Simulation summary

[HISS] orthorhombic As1 Au4 P3 Sr4 (space group Imm2) (remark: doubtful: it includes the strain energy of another functional's geometry): energy of mixing from SrAuP and SrAuAs in the Cmc21 structure = 1.166 meV/atom
[r2SCAN meta-GGA] orthorhombic As3 Au4 P1 Sr4 (space group Imm2) (remark: doubtful: it includes the strain energy of another functional's geometry): energy of mixing from SrAuP and SrAuAs in the Cmc21 structure = 0.973 meV/atom